orthorhombic NiHfSi (space group Pnma, #62) / r2SCAN / volume 14.4 Å³ per atom